Task: estimate the transition-state theory on optB88-vdW//r²SCAN+rVV10 result for the reaction [C4H9S]* + MoO2Cl2 → Cl* + [C4H9S]MoO2Cl at a full inhibitor layer of butanethiol (bound by BuSH → C4H9S* + H*; 0.7 per nm²) on dried a-SiO2 with strained, exposed Si sites and 1.4 free OH/nm² (1.45 nm² surface unit cell, gas-phase pressure of 10 Pa) (remark: not checked against measurements; one patch of a glass that a learned potential made; the slab has a lower form; with estimated vibrations).
Answer: log10 of the net rate per site in s⁻¹ at 250 °C, for this reaction in the absence of competing ones -4.3, log10 of the net rate per site in s⁻¹ at 400 °C, for this reaction in the absence of competing ones -3.5 and log10 of the net rate per site in s⁻¹ at 550 °C, for this reaction in the absence of competing ones -3.0

Task: estimate the B2GP-PLYP-D3(BJ)//ωB97X-D3(BJ) result for the gas-phase dissociation SnMe3(SiH3) → SnMe3 + SiH3 (remark: not checked against measurements).
Answer: bond dissociation energy (BDE) at 0 K 2.88 eV

Q: What does scalar-relativistic r²SCAN give for an isolated H⁰–Os⁰ atom pair (spin-polarized (unrestricted), lowest state found)?
A: The difference between the numbers of majority- and minority-spin electrons at 0.3 Å is 3, the difference between the numbers of majority- and minority-spin electrons at 0.35 Å is 3, the difference between the numbers of majority- and minority-spin electrons at 0.4 Å is 3, the difference between the numbers of majority- and minority-spin electrons at 0.45 Å is 3, the difference between the numbers of majority- and minority-spin electrons at 0.5 Å is 3 and the difference between the numbers of majority- and minority-spin electrons at 0.6 Å is 3.

Q: What does r²SCAN+rVV10 give for a free-standing (010) film of 6 cation layers cut from monoclinic (P21/c) ZrO2 (with 1 × (O replaced by 2 Cl) on each face per 27 Å² cell) (remark: not checked against measurements)?
A: The percentage change from bulk in the separation of cation layers 1 and 2 (labelled from the surface inwards, mean of upper and lower faces) is 0.6 %, the percentage change from bulk in the separation of cation layers 2 and 3 (labelled from the surface inwards, mean of upper and lower faces) is -0.1 % and the percentage change from bulk in the separation of cation layers 3 and 4 (labelled from the surface inwards, mean of upper and lower faces) is 0.2 %.

Task: estimate the ωB97M-V/C-PCM//B3LYP-D4 result for the aqueous cleavage of the Ge-N bond of Ge(OH)3-NHGeH3 (a cluster model of germanium oxynitride) by HF2⁻ (associative pathway, 3 additional explicit waters, etchant concentration 1 mol/L) (remark: this method missed its lab check).
Answer: Gibbs free energy of the product complex relative to the separated reactants at 25 °C -13.0 kJ mol⁻¹

Task: estimate the r²SCAN ΔSCF on r²SCAN+rVV10 geometries result for an N atom (bonded to 2 C) of intact adsorbed 1,2,4-triazole on O(2×2)/Ru(0001) surface with hcp-site O at 1/4 ML coverage (adsorbate coverage of 0.99 per nm²) (remark: not checked against measurements).
Answer: core-level N 1s binding-energy shift (relative to N bonded to 2 C in gaseous triazole, after adding the adsorbate-free surface's work function) -0.97 eV, initial-state part of the N 1s shift (relative to N bonded to 2 C in gaseous triazole, after adding the adsorbate-free surface's work function) 1.16 eV and final-state (screening) part of the N 1s shift (relative to N bonded to 2 C in gaseous triazole, after adding the adsorbate-free surface's work function) -2.13 eV

Task: estimate the ωB97M-V//ωB97X-D3(BJ) result for gaseous FeCl(CO)3 (name: tricarbonylchloroiron) (remark: a ground state's spin is unsure; spin-contaminated).
Answer: energy of the relaxed anion relative to the anion at the neutral geometry -1.20 eV

Q: What does rev-vdW-DF2 give for solid In(Me)3 (molecular crystal, space group R3)?
A: The average In-C bond distance is 2.199 angstrom, the shortest non-bonded C...H distance between molecules is 2.78 angstrom, the shortest intermolecular H···H distance is 2.48 angstrom, the shortest intermolecular C···C distance is 3.71 angstrom and the shortest non-bonded In...C distance between molecules is 2.96 angstrom.